Computed values

Q: What does r²SCAN+SOC give for the (1 0 0) surface plane of Ga6P3Sb2As (C2, #5) (6.1 Å thin film) (remark: doubtful: it includes the strain energy of another functional's geometry)?
A: The surface energy is 0.67 J/m2.

Task: estimate the DFT-LDA result for the (1 0 0) surface plane of PtNiSi2 (Pmn21, #31) (3.5 Å thin film) (remark: doubtful: it includes the strain energy of another functional's geometry).
Answer: surface energy 1.92 J/m2

Q: What does DFT-LDA give for the (1 1 1) surface plane of Ge (10.0 Å thick hydrogen-passivated film)?
A: The ionization potential is 4.03 eV.

Q: What does DFT (PBEsol) give for a neutral S vacancy (site 2 of 2) in Zn3S2Se (P21) (24-atom cell, from the pure elements)?
A: The formation energy is 3.66 eV.

Task: estimate the DFT-LDA result for the (1 1 0) surface plane of zinc blende BeTe (6.0 Å thin film) (remark: doubtful: it includes the strain energy of another functional's geometry).
Answer: surface energy 0.75 J/m2

Q: What does DFT (r2SCAN) give for the (10-10) surface plane of hexagonal CdTe (11.9 Å thin film)?
A: The ionization potential is 5.54 eV.
As measured, CdTe (F-43m) has an ionisation energy of 5.8 eV.

Task: estimate the MACE-MPA-0 (machine-learned potential) result for In2Ga2AlSb2As3 (Cm, #8).
Answer: longitudinal speed of sound in a polycrystal 4.073 km/s, transverse speed of sound in a polycrystal 2.204 km/s and elastic Debye temperature 240.4 K

Task: estimate the DFT (PBE) result for the (11-20) surface plane of Hg3S2Te (P3m1, #156) (6.6 Å thin film).
Answer: electron affinity 4.59 eV